regular Si-O bond near the interface of SiO2 on Si(001), 0.7 Å into the amorphous SiO2 from interface 1, total charge 0, reaction: among the atoms of Si-O + H2, a step that breaks H-H and forms Si-H and O-H
functional: hybrid DFT (HSE06)
remark: one path at one site in one model; a more direct path may be much lower; not checked against measurements
barrier for the forward reaction: 2.21 eV
activation energy of the reverse reaction: 0.63 eV